Ba4Bi2O in #11, neutral hydrogen in an interstitial position, 28-site supercell, all Δμ = 0 relative to the elemental phases; MACE-MPA-0 (machine-learned potential); formation energy E_f -0.18 eV
In5Ga2Te5Se2 in #1, neutral selenium vacancy defect (next to 6 In), 42-site supercell, all Δμ = 0 relative to the elemental phases; PET-OMat-S (machine-learned potential); formation energy E_f 1.50 eV
AlSb in P42/mnm, neutral He interstitial, 32-atom cell, Al-rich; MACE-MPA-0+D3(BJ) (machine-learned potential); formation energy E_f 0.14 eV
MoMnGaN in #164, neutral molybdenum-on-manganese antisite, 32-site supercell, all Δμ = 0 relative to the elemental phases; DFT-r2SCAN (remark: doubtful: it includes the strain energy of another functional's geometry); formation energy E_f 0.22 eV